Computed values

PtS (P42/mmc)
functional: BEEF-vdW
lowest zone-center optical phonon frequency (negative if imaginary): 100.7 cm-1

Co2ZrAs2 (I4/mmm), in the ZrCo2P2 lattice
functional: PBEsol
lowest zone-center optical phonon frequency (negative if imaginary): 148.6 cm-1

TiAg2Na2S4 (C222)
functional: PET-MAD-S 1.6 (machine-learned potential)
lowest zone-center optical phonon frequency (negative if imaginary): -49.62 cm-1

AlScN2 (P3m1)
functional: r2SCAN
lowest zone-center optical phonon frequency (negative if imaginary): 211.7 cm-1
average lattice thermal conductivity at room temperature: 71.63 W/(m K)
κ_lat ⊥ c at room temperature: 78.79 W/(m K)
κL,c(300 K): 57.31 W/(m K)
κl,avg (300 K, no isotope scattering): 71.66 W/(m K)

RuPdAs (F-43m)
functional: PBEsol
lowest zone-center optical phonon frequency (negative if imaginary): 212.1 cm-1

Mg6CdS7 (R3m)
functional: r2SCAN
lowest zone-center optical phonon frequency (negative if imaginary): 32.23 cm-1
relative permittivity εr (electronic contribution, averaged over directions): 3.971
n∞ (orientational average): 1.993
extraordinary minus ordinary refractive index: -0.008

RhMnCaP2 (I-4m2), uniaxial strain ε = -0.5% along [100]
functional: r2SCAN
lowest zone-center optical phonon frequency (negative if imaginary): 172.5 cm-1

AgZnAlTe3 (Cm)
functional: r2SCAN
lowest zone-center optical phonon frequency (negative if imaginary): 35.26 cm-1

SnCu4Sb (P4/mmm)
functional: PBEsol
lowest zone-center optical phonon frequency (negative if imaginary): 36.76 cm-1

PdIr (P-6m2)
functional: PBEsol
lowest zone-center optical phonon frequency (negative if imaginary): 116.7 cm-1
phonon-limited in-plane resistivity ρab at room temperature: 21.59 μΩ·cm
300 K lattice-scattering resistivity along c: 17.99 μΩ·cm
electron-phonon coupling constant λ: 0.629
conduction-electron mean free path at room temperature: 3.045 nm

ZrHfGe2O8 (I-4m2), (100) plane strained biaxially by -3%
functional: r2SCAN
lowest zone-center optical phonon frequency (negative if imaginary): 45.51 cm-1
relative permittivity εr (electronic contribution, averaged over directions): 4.024
n∞ (orientational average): 2.006

SrO2 (Immm), in the CaO2 lattice
functional: HSE06
lowest zone-center optical phonon frequency (negative if imaginary): 257.3 cm-1

HfMgSe3 (R-3)
functional: r2SCAN
lowest zone-center optical phonon frequency (negative if imaginary): 62.61 cm-1
relative permittivity εr (electronic contribution, averaged over directions): 8.035
n∞ (orientational average): 2.834
extraordinary minus ordinary refractive index: -0.134

MgAg2Al2 (C2/m), +3.6% biaxial strain in the (001) plane
functional: HSE06
lowest zone-center optical phonon frequency (negative if imaginary): 52.27 cm-1

In3Ga2B2Bi7 (R3m)
functional: PBEsol
lowest zone-center optical phonon frequency (negative if imaginary): 16.00 cm-1

Rh3V2 (Immm), at 16 GPa
functional: r2SCAN
lowest zone-center optical phonon frequency (negative if imaginary): 102.2 cm-1

NiW (Cmcm)
functional: EAM (force field)
lowest zone-center optical phonon frequency (negative if imaginary): 38.46 cm-1

Cu2SrSiS4 (I-42m), (001) plane strained biaxially by +2.4%
functional: r2SCAN+D3(BJ)-ATM
lowest zone-center optical phonon frequency (negative if imaginary): 43.06 cm-1
relative permittivity εr (electronic contribution, averaged over directions): 6.431
n∞ (orientational average): 2.536

L12 TiAl3 (Pm-3m), +1% biaxial strain in the (001) plane
functional: HSE03
lowest zone-center optical phonon frequency (negative if imaginary): 255.3 cm-1

CsIrTe2 (P-3m1)
functional: optB86b-vdW
lowest zone-center optical phonon frequency (negative if imaginary): 51.17 cm-1

Au6PdCd (I4/mmm)
functional: PET-OMat-S (machine-learned potential)
lowest zone-center optical phonon frequency (negative if imaginary): 47.15 cm-1

K6Cd3O (C2/m)
functional: MACE-MPA-0 (machine-learned potential)
lowest zone-center optical phonon frequency (negative if imaginary): 21.54 cm-1

Zn3CdS3Te (Cm), uniaxial strain ε = +3% along [100]
functional: PBEsol
lowest zone-center optical phonon frequency (negative if imaginary): 27.50 cm-1

Al3InP3Sb (Pmm2), (001) plane strained biaxially by -1.5%
functional: r2SCAN
lowest zone-center optical phonon frequency (negative if imaginary): 65.75 cm-1

Cd3Sn2Se2Te3 (R3m)
functional: PET-OMat-S (machine-learned potential)
lowest zone-center optical phonon frequency (negative if imaginary): -30.08 cm-1

Zn2Pd2MgBa (P-3m1)
functional: PET-OMat-S (machine-learned potential)
lowest zone-center optical phonon frequency (negative if imaginary): 60.03 cm-1

GaIn4PAs4 (Imm2), uniaxial strain ε = -0.8% along [010]
functional: r2SCAN
lowest zone-center optical phonon frequency (negative if imaginary): 45.16 cm-1

SrAgLaIn (P4mm)
functional: PET-MAD-S 1.6 (machine-learned potential)
lowest zone-center optical phonon frequency (negative if imaginary): 70.76 cm-1

NaAgTe (Cmme)
functional: PBEsol
remark: doubtful
lowest zone-center optical phonon frequency (negative if imaginary): 10.44 cm-1

MoTiGe2Si2 (Amm2), uniaxial strain ε = +1% along [001]
functional: r2SCAN
lowest zone-center optical phonon frequency (negative if imaginary): 136.7 cm-1

Ti2ZrTe6 (P-31m)
functional: HSE06+D3(BJ)
lowest zone-center optical phonon frequency (negative if imaginary): 82.84 cm-1

Bi3Ba2 (Immm), +2% biaxial (001) strain at constant perpendicular cell length
functional: PBEsol
lowest zone-center optical phonon frequency (negative if imaginary): 38.79 cm-1